With r2SCAN meta-GGA, we obtain for LaPd2Al8 (C2/m) an absorption cross section per unit volume of a small sphere in water from 400 to 700 nm of 12 μm²/μm³ and an absorption cross section per unit volume of a small sphere in water from 700 to 1350 nm of 4.1 μm²/μm³. Calculations on hexagonal ScAl3 (P63/mmc) with r2SCAN meta-GGA yield an absorption cross section per unit volume of a small sphere in water from 400 to 700 nm of 10 μm²/μm³ and an absorption cross section per unit volume of a small sphere in water from 700 to 1350 nm of 4.2 μm²/μm³. Calculations on hexagonal Ti4AlC2Se (P-6m2) with r2SCAN meta-GGA yield an absorption cross section per unit volume of a small sphere in water from 400 to 700 nm of 15 μm²/μm³ and an absorption cross section per unit volume of a small sphere in water from 700 to 1350 nm of 5.6 μm²/μm³. Calculations on tetragonal NbFeNi2 (I4/mmm) with r2SCAN meta-GGA yield an absorption cross section per unit volume of a small sphere in water from 400 to 700 nm of 8.7 μm²/μm³ and an absorption cross section per unit volume of a small sphere in water from 700 to 1350 nm of 3.9 μm²/μm³. With r2SCAN meta-GGA, we obtain for rhombohedral Mg2AgZn3 (R-3m) an absorption cross section per unit volume of a small sphere in water from 400 to 700 nm of 8.3 μm²/μm³ and an absorption cross section per unit volume of a small sphere in water from 700 to 1350 nm of 2.6 μm²/μm³. With r2SCAN meta-GGA, we obtain for PuPb3 (Pm-3m) an absorption cross section per unit volume of a small sphere in water from 400 to 700 nm of 12 μm²/μm³ and an absorption cross section per unit volume of a small sphere in water from 700 to 1350 nm of 2.7 μm²/μm³. With r2SCAN meta-GGA, we obtain for orthorhombic Pt7Ag5 (Pmm2) an absorption cross section per unit volume of a small sphere in water from 400 to 700 nm of 18 μm²/μm³ and an absorption cross section per unit volume of a small sphere in water from 700 to 1350 nm of 3.2 μm²/μm³. Calculations on tetragonal La2TlGe2 (P4/mbm) with r2SCAN meta-GGA yield an absorption cross section per unit volume of a small sphere in water from 400 to 700 nm of 15 μm²/μm³ and an absorption cross section per unit volume of a small sphere in water from 700 to 1350 nm of 4.8 μm²/μm³. Calculations on TiCrMnAl (F-43m) with r2SCAN meta-GGA yield an absorption cross section per unit volume of a small sphere in water from 400 to 700 nm of 11 μm²/μm³ and an absorption cross section per unit volume of a small sphere in water from 700 to 1350 nm of 3.2 μm²/μm³. With r2SCAN meta-GGA, we obtain for Sc4PdZn3 (P4/mmm) an absorption cross section per unit volume of a small sphere in water from 400 to 700 nm of 21 μm²/μm³ and an absorption cross section per unit volume of a small sphere in water from 700 to 1350 nm of 8.0 μm²/μm³. Calculations on cubic ZrCoRhIn (F-43m) with r2SCAN meta-GGA yield an absorption cross section per unit volume of a small sphere in water from 400 to 700 nm of 10 μm²/μm³ and an absorption cross section per unit volume of a small sphere in water from 700 to 1350 nm of 5.3 μm²/μm³. Calculations on tetragonal Pd5InS (P4/mmm) with r2SCAN meta-GGA yield an absorption cross section per unit volume of a small sphere in water from 400 to 700 nm of 18 μm²/μm³ and an absorption cross section per unit volume of a small sphere in water from 700 to 1350 nm of 3.7 μm²/μm³. Calculations on YRu2Ga3 (Cmcm) with r2SCAN meta-GGA yield an absorption cross section per unit volume of a small sphere in water from 400 to 700 nm of 23 μm²/μm³ and an absorption cross section per unit volume of a small sphere in water from 700 to 1350 nm of 5.9 μm²/μm³. With r²SCAN+rVV10, we obtain for Ba4AgAuI2 (P2/m) an absorption cross section per unit volume of a small sphere in water from 400 to 700 nm of 22 μm²/μm³ and an absorption cross section per unit volume of a small sphere in water from 700 to 1350 nm of 22 μm²/μm³. With r2SCAN meta-GGA, we obtain for orthorhombic V2RhIr (Amm2) an absorption cross section per unit volume of a small sphere in water from 400 to 700 nm of 6.5 μm²/μm³ and an absorption cross section per unit volume of a small sphere in water from 700 to 1350 nm of 2.2 μm²/μm³. Calculations on hexagonal CaPdAl (P-62m) with r2SCAN meta-GGA yield an absorption cross section per unit volume of a small sphere in water from 400 to 700 nm of 29 μm²/μm³ and an absorption cross section per unit volume of a small sphere in water from 700 to 1350 nm of 5.3 μm²/μm³. Calculations on Sr2Au2Bi (P4/mbm) with r²SCAN+rVV10 yield an absorption cross section per unit volume of a small sphere in water from 400 to 700 nm of 26 μm²/μm³ and an absorption cross section per unit volume of a small sphere in water from 700 to 1350 nm of 6.2 μm²/μm³. With r2SCAN meta-GGA, we obtain for cubic PtIn7GeO8 (F-43m) an absorption cross section per unit volume of a small sphere in water from 400 to 700 nm of 7.7 μm²/μm³ and an absorption cross section per unit volume of a small sphere in water from 700 to 1350 nm of 0.68 μm²/μm³. With r2SCAN meta-GGA, we obtain for tetragonal LaYPd5Si2 (P4/mmm) an absorption cross section per unit volume of a small sphere in water from 400 to 700 nm of 19 μm²/μm³ and an absorption cross section per unit volume of a small sphere in water from 700 to 1350 nm of 4.5 μm²/μm³. Calculations on La6SbAs3P2 (C2/m) with r²SCAN+rVV10 yield an absorption cross section per unit volume of a small sphere in water from 400 to 700 nm of 10 μm²/μm³ and an absorption cross section per unit volume of a small sphere in water from 700 to 1350 nm of 4.8 μm²/μm³. Calculations on tetragonal Zr2NiPdAu2In2 (P-4m2) with r2SCAN meta-GGA yield an absorption cross section per unit volume of a small sphere in water from 400 to 700 nm of 14 μm²/μm³ and an absorption cross section per unit volume of a small sphere in water from 700 to 1350 nm of 7.0 μm²/μm³. With r2SCAN meta-GGA, we obtain for tetragonal MgZr4Rh (P4/mmm) an absorption cross section per unit volume of a small sphere in water from 400 to 700 nm of 15 μm²/μm³ and an absorption cross section per unit volume of a small sphere in water from 700 to 1350 nm of 4.2 μm²/μm³. Calculations on monoclinic ZnGa8Al2 (C2/m) with r2SCAN meta-GGA yield an absorption cross section per unit volume of a small sphere in water from 400 to 700 nm of 3.5 μm²/μm³ and an absorption cross section per unit volume of a small sphere in water from 700 to 1350 nm of 0.94 μm²/μm³. Calculations on tetragonal Cu4Au5Al (P4/mmm) with r2SCAN meta-GGA yield an absorption cross section per unit volume of a small sphere in water from 400 to 700 nm of 25 μm²/μm³ and an absorption cross section per unit volume of a small sphere in water from 700 to 1350 nm of 1.5 μm²/μm³. Calculations on tetragonal Sc5MgGa4 (P4/mmm) with r2SCAN meta-GGA yield an absorption cross section per unit volume of a small sphere in water from 400 to 700 nm of 15 μm²/μm³ and an absorption cross section per unit volume of a small sphere in water from 700 to 1350 nm of 3.3 μm²/μm³. With r2SCAN meta-GGA, we obtain for tetragonal SrNb5O8 (P4/m) an absorption cross section per unit volume of a small sphere in water from 400 to 700 nm of 17 μm²/μm³ and an absorption cross section per unit volume of a small sphere in water from 700 to 1350 nm of 4.7 μm²/μm³. With r2SCAN meta-GGA, we obtain for tetragonal Mg2Rh5ZnSi2 (P4/mbm) an absorption cross section per unit volume of a small sphere in water from 400 to 700 nm of 20 μm²/μm³ and an absorption cross section per unit volume of a small sphere in water from 700 to 1350 nm of 6.2 μm²/μm³. With r2SCAN meta-GGA, we obtain for monoclinic Sc6GeSe3S2 (C2/m) an absorption cross section per unit volume of a small sphere in water from 400 to 700 nm of 20 μm²/μm³ and an absorption cross section per unit volume of a small sphere in water from 700 to 1350 nm of 17 μm²/μm³. With r2SCAN meta-GGA, we obtain for tetragonal Ti2CuAs3 (P-4m2) an absorption cross section per unit volume of a small sphere in water from 400 to 700 nm of 9.8 μm²/μm³ and an absorption cross section per unit volume of a small sphere in water from 700 to 1350 nm of 5.6 μm²/μm³. With r2SCAN meta-GGA, we obtain for tetragonal Pt2AgIn (P4/mmm) an absorption cross section per unit volume of a small sphere in water from 400 to 700 nm of 17 μm²/μm³ and an absorption cross section per unit volume of a small sphere in water from 700 to 1350 nm of 4.3 μm²/μm³. Calculations on orthorhombic HfZr2Ni2AuZn3 (Amm2) with r2SCAN meta-GGA yield an absorption cross section per unit volume of a small sphere in water from 400 to 700 nm of 13 μm²/μm³ and an absorption cross section per unit volume of a small sphere in water from 700 to 1350 nm of 5.2 μm²/μm³. With r2SCAN meta-GGA, we obtain for cubic LaPd4Ag (F-43m) an absorption cross section per unit volume of a small sphere in water from 400 to 700 nm of 17 μm²/μm³ and an absorption cross section per unit volume of a small sphere in water from 700 to 1350 nm of 6.3 μm²/μm³.